HfCl4 (P2/c), -0.75% biaxial strain in the (001) plane by DFT (LDA) → energy relative to the unstrained cell 0.289 meV/atom, mean in-plane stress, positive in tension -0.272 GPa